Calculated properties

Within harmonic transition-state theory on RPBE//rev-vdW-DF2, the reaction CH2C(CH2)N* → CH2CN* + CH2* on Cu(111) is found to have a lg(k_fwd/s⁻¹) at 200 °C of 1.2, a lg(k_fwd/s⁻¹) at 300 °C of 3.4, a lg(k_fwd/s⁻¹) at 400 °C of 5.0 and a log10 of the reverse rate constant in s⁻¹ at 300 °C, per site at unit coverages of 5.8. Within B2GP-PLYP-D3(BJ)//ωB97X-D3(BJ), the gas-phase dissociative ionization e⁻ + GaMe2(OH2) → GaMe(OH2)⁺ + CH3 + 2 e⁻ (remark: not checked against measurements) is found to have a 0 K thermochemical threshold energy of 8.38 eV. The reaction Zr(NMe2)4 → Zr(NMe2)3* + NMe2* (with further changes of bonds; Zr(NMe2)4 = tetrakis(dimethylamido)zirconium) on model native oxide of Cu: Cu2O(100), bridging OH coverage 5.6 per nm² (1.43 nm² cell, gas at 10 Pa) was studied in transition-state theory on r2SCAN+rVV10 (remark: this method missed its lab check on sticking probabilities; crowded by its periodic images; includes a rearrangement of the surface; the saddle may be that of another motion; with estimated vibrations), where its log10 of the attempt frequency for reaction from the adsorbed state in s⁻¹ at 250 °C equals 13.1 and its log10 of the forward rate constant from the adsorbed state (s⁻¹) at 250 °C equals 7.3. Within PBE0-D3(BJ)//ωB97X-D3(BJ), the gas-phase ion-pair formation e⁻ + SiMe3F → SiMe2F⁺ + CH3⁻ + e⁻ (remark: not checked against measurements) is found to have a 0 K thermochemical threshold energy of 10.77 eV. Within r2SCAN + Boltzmann transport with a constant mean free path, La2AuP2O in C2/m (r2SCAN structure, axes b < c < a) (remark: this method missed its lab check; its Fermi surface is small, so slight doping could change this greatly; it has a gap, or nearly one, in some functional, so may be no metal; a component's sign depends on the scattering that is assumed; the bands' parts of the mean Hall coefficient nearly cancel, so unequal scattering could change even its sign; so anisotropic that a polycrystal's value can lie far from the mean) is found to have a direction-averaged initial slope dρ_H/dB of the ordinary Hall resistivity at 295 K (negative if electron-like) of -302 ×10⁻¹⁰ m³/C. Within r2SCAN+rVV10//rev-vdW-DF2, the surface reaction CH3C(O)CC(CH)O(ads) + O(ads) → CH2C(O)CC(CH)O(ads) + OH(ads) on Mo(110) (remark: not checked against measurements) is found to have an energy change of the surface reaction, each species adsorbed on its own of 1.10 eV. Within r2SCAN, aluminum incorporated on the hafnium sublattice (AlHf) in monoclinic HfO2 (charge -1, atom: Hf with 7 O at 2.05 to 2.25 Å, 3.7 Å from the defect) is found to have a ground-state Bader charge of Hf of 2.64 e and a change in Hf Bader charge relative to the perfect crystal of -0.01 e. Within transition-state theory on optB88-vdW//r2SCAN+rVV10, the reaction [CH3S]* + Ru(tmm)(CO)3 → [CH3S]Ru(tmm)(CO)2* + CO (Ru(tmm)(CO)3 = tricarbonyl(trimethylenemethane)ruthenium) at a full inhibitor layer of methanethiol (bound by MeSH → CH3S* + ½ H2; 6.2 per nm²), less one molecule per cell, on bare TiN(100) (1.78 nm² cell, gas at 10 Pa) (remark: not checked against measurements; an unconfirmed saddle; with estimated vibrations) is found to have an Arrhenius E_a of the reaction from the adsorbed state at 250 °C of 1.65 eV, a log10 of the forward rate constant from the adsorbed state (s⁻¹) at 250 °C of -4.6, a log10 k_r (reverse reaction, k_r in s⁻¹) at 250 °C of 11.5 and a log10 of the reaction probability per surface collision at 250 °C of -19.2. The reaction Zr* + 4 F* + 2 NH3(g) → Zr vacancy + ZrF2(NH2)2(g) + 2 HF(g) at a top Zr atom (originally bonded to 6 F) on β-ZrF4(100) slab (1.54 nm² cell) was studied in r2SCAN+rVV10 (remark: this method missed its lab check on which materials etch), where its overall reaction energy per atom removed equals 6.00 eV. the aqueous species Ni(C2H2N3)(H2O)5⁺ (octahedral, triplet, ligand bound by 1 ring N; ligand, in any protonation state: 1,2,4-triazole) was studied in B3LYP-D4/C-PCM with 12 explicit outer waters, where its mean length of the bonds between Ni and the ligand's endocyclic N equals 2.030 Å, its Ni–water bond distance (avg.) equals 2.124 Å, its number of H-bonds donated by the solute to the outer waters equals 9 and its n_HB accepted from outer-shell waters equals 6. Pd substituting for Ta in amorphous Ta36Si14N50 (mean over sites) was studied in PBEsol on r2SCAN geometries (remark: not checked against measurements; a learned potential made the glass; the glass settled further at some sites; only 1 site gave a value; sites were chosen for an easy hop of the host's atom), where its E_m into a neighbouring V_Ta equals 0.47 eV. the Σ61 (650)[001] symmetric tilt grain boundary in diamond-cubic Si was studied in r2SCAN (remark: not checked against measurements), where its perfect-crystal cleavage energy for the planes of the boundary equals 3.39 J m⁻². Within r2SCAN+rVV10, a top Ni atom (originally bonded to 5 Cl) carrying 1 C2H5 (the surface has 1 Cl fewer) on NiCl2(10-14) (1.44 nm² cell) (remark: another spin state is close in energy) is found to have a Bader atomic charge of Ni of 0.99 e, a total Bader charge of the ligands of -0.35 e, an outward displacement of the Ni atom of 0.05 Å, a shortest Ni–surface bond length of 2.35 Å and a remaining surface coordination of the Ni atom, ligands excluded of 4. gaseous FeOF (name: fluorooxoiron) was studied in ωB97X-D3(BJ) (remark: a ground state's spin is unsure), where its zero-point energy E_ZP equals 0.100 eV. Within LDA, Al0.83Sc0.17N (wurtzite), Y content 8.33% of cation sites (stress-free, one quasi-random Al36Sc8Y4N48 cell, uniform polarization reversal through the layered hexagonal structure) (remark: not checked against measurements) is found to have a polarization reversal barrier of 110.9 meV per formula unit and an E_reversed − E_initial (dopants fixed in place) of 3.7 meV per formula unit. The reaction Ru(PhEt)(Et-chd) → Ru(PhEt)* + Et-chd* (Ru(PhEt)(Et-chd) = (1-ethyl-1,4-cyclohexadiene)(ethylbenzene)ruthenium) at a full inhibitor layer of pyridine (bound by pyridine → pyridine*; 2.5 per nm²) on bare Ru(0001) (1.57 nm² cell) was studied in r2SCAN+rVV10 (remark: not checked against measurements; from a constrained structure, not a true saddle; the inhibitors move aside, over an unknown barrier), where its transition-state energy relative to the separated reactants equals 3.99 eV, its activation barrier from the adsorbed state equals 5.04 eV and its ΔE_TS, inhibited minus uninhibited surface, each at its best site equals 6.10 eV. Hydrogen incorporated on the nitrogen sublattice (HN) in wurtzite AlN (neutral, H relaxed off the site, like an interstitial beside a vacancy, averaged over directions) was studied in r2SCAN + T-matrix and Boltzmann transport (remark: this method missed its lab check), where its lattice thermal conductivity κ_L (300 K, 1e17 defects/cm³) equals 343 W/(m K), its κ_lat(300 K) at a defect concentration of 1×10¹⁸ cm⁻³ equals 335 W/(m K), its phonon thermal conductivity at 300 K and a defect density of 1 × 10¹⁹ cm⁻³ equals 275 W/(m K), its phononic thermal conductivity at 300 K with 1 × 10²⁰ defects per cubic centimeter equals 135 W/(m K) and its κ_L at 300 K with 1 × 10²¹ defects/cm³ equals 42.6 W/(m K). a polar Pca2_1 Hf0.5Zr0.5O2(111) slab between the (0001) faces of two ruthenium electrodes shorted together (6 cation planes thick, ordered alloy, hcp Ru strained to fit the film, abrupt single-domain model, polarization counted from cubic fluorite, with 1/2 O removed and 1/2 N added for each outermost cation at its top interface, polarized toward the top interface) was studied in r2SCAN+rVV10 (remark: not checked against measurements), where its ratio of the out-of-plane polarization in the middle of the film to that of the bulk equals 94 %. Within HSE06 on r2SCAN geometries, an O atom (of a hydroxyl; neighbours In at 2.22 Å (which has 5 O), In at 2.30 Å (6 O), In at 2.45 Å (6 O); H at 0.986 Å; 0.99 Å from the defect) at interstitial H (charge +1; as a hydroxyl; nearest metals In at 2.6 Å, Ga at 2.6 Å, In at 2.6 Å, Ga at 2.6 Å and In at 2.9 Å) in amorphous In-Ga-Zn oxide (In:Ga:Zn = 2:1:1) (remark: such values missed their lab check; a learned potential made the glass; includes a lasting rearrangement of the glass; the sign means little, as η is near 1) is found to have an electric quadrupole coupling constant C_Q of the O-17 nucleus of 5.19 MHz and an asymmetry η_Q of the quadrupole coupling tensor of 0.88. Within LAK ΔSCF on r2SCAN geometries, a Ga atom (neighbours O at 1.84, 1.88 and 1.93 Å; H at 1.59 Å; nearest metal Zn at 3.02 Å; 1.59 Å from the defect) at interstitial H (charge -1; as H on metal; nearest metals Ga at 1.6 Å, In at 2.2 Å, Zn at 2.5 Å, In at 3.4 Å and Ga at 3.5 Å) in a-In–Ga–Zn–O with cation ratio In:Ga:Zn = 1:1:4 (remark: not checked against measurements; a learned potential made the glass; usually not the lowest form at this charge; includes a lasting rearrangement of the glass; without the cell's charged background, about 0.2 eV higher per unit of positive charge) is found to have a ΔE_B(Ga 2p) with respect to the pristine-film Ga average of 0.34 eV. a 4-layer stack of InSe in AbbA CaaC AccA CbbC stacking (sites lettered from the bottom, anions in capitals) was studied in optB86b-vdW (remark: not checked against measurements), where its a (constrained to the monolayer lattice constant a_ML) equals 4.022 Å, its interlayer binding energy E_b per interface equals 18.72 meV/Å^2, its electrostatic potential jump from the vacuum below to the vacuum above equals 0.0 mV and its out-of-plane polarization P_2D (positive upward) equals 0.000 pC/m. Within HSE06 on r2SCAN geometries, c-Si (Fd-3m) containing 1.5×10²¹ Tl atoms per cm³ on lattice sites (3.12 at.%) (periodic array of neutral dopants, at the undoped r2SCAN lattice, no spin-orbit coupling) (remark: not checked against measurements) is found to have a VBM position above E_F of 0.339 eV and a CBM position above E_F of 1.187 eV. Within r2SCAN+rVV10//rev-vdW-DF2, SiFCH3(ads) → SiCH3(ads) + F(ads) on Si-terminated NiSi2(111) (remark: the same calculation in rev-vdW-DF2 missed its lab check) is found to have a forward activation barrier from the adsorbed reactant of 0.49 eV. polar orthorhombic (Pca21) Hf0.5Zr0.5O2 with Ge on 6.25% of the cation sites ((001) film at -2% biaxial strain, one quasi-random Hf15Zr15Ge2O64 cell) was studied in LDA (remark: not checked against measurements), where its orientationally averaged static dielectric constant, clamped cell equals 22.0, its out-of-plane static dielectric constant at fixed strain equals 24.4, its ⟨ε_∞⟩ equals 5.31, its ε_aa(0) at fixed strain, a being the long axis equals 18.4, its static dielectric constant along b at fixed strain equals 23.0 and its ε_33^S (static, polar axis c) equals 24.4. Within PBEsol ΔSCF on r2SCAN+rVV10 geometries, an O atom (bonded to C; one of 4 alike) of intact adsorbed Cr(CO)6 on bare NiAl (110) substrate (coverage 1.08 per nm²) (remark: not checked against measurements; at best metastable, as a reacted form is lower; a charge-transfer final state, so the main line may lie higher) is found to have an O 1s binding energy shift relative to O bonded to C in gas-phase Cr(CO)6 (work function of the adsorbate-free surface added) of -2.01 eV. the gas-phase ion-pair formation e⁻ + CF2ClBr → CF2Cl⁺ + Br⁻ + e⁻ was studied in r2SCAN-D4//ωB97X-D3(BJ) (remark: not checked against measurements), where its 0 K thermochemical threshold energy equals 7.89 eV. the reaction IrO(Cp)* → Ir(Cp)* + O* on Ir(111) was studied in optB88-vdW//rev-vdW-DF2 (remark: this method puts whole depositions too far uphill), where its energy change of the surface reaction, each species adsorbed on its own equals -0.25 eV. a free pair of neutral cadmium and tantalum atoms (lowest electronic state found, head-on collision, by centre-of-mass energy) was studied in scalar-relativistic MP2 (remark: not checked against measurements), where its distance of closest approach at 300 eV equals 0.966 Å. Within ωB97X-D3(BJ), gaseous SnCl3(OCH2CF3)⁻ (doublet, anion of: trichloro(2,2,2-trifluoroethoxo)tin) is found to have a max. Hirshfeld spin on any one Cl atom of 0.22 and a Hirshfeld spin population on the 2,2,2-trifluoroethoxo ligand of 0.03. Within rev-vdW-DF2, the cleavage of adsorbed CNH into NH* and C* at the γ-TiAl(110) surface terminated by Al atoms is found to have a d_TS(C-N), breaking bond of 1.94 Å, an abs(ν_imag) at the TS, rigid slab of 443 cm⁻¹, a Q_ads^TS (Bader, net) of -2.91 e and a ZPVE correction to the forward barrier height of -0.06 eV. the gas-phase dissociative electron attachment e⁻ + SiCl3(NMe2) → SiCl2(NMe2) + Cl⁻ was studied in r2SCAN-D4//ωB97X-D3(BJ) (remark: not checked against measurements), where its 0 K thermochemical threshold energy equals 1.01 eV. Within ωB97M-V//r2SCAN+rVV10, the reaction Si* + Hacac(g) → Si(acac)* + H* (on O) at a top Si atom (originally bonded to 4 O) on amorphous SiO2 with a free OH coverage of 1.4 per nm² (1.45 nm² cell) (remark: not checked against measurements; one patch of a glass that a learned potential made; the site is in a strained three-membered ring; the surface is metastable, as it has a lower form) is found to have a reaction energy of the ligand's uptake of -1.59 eV.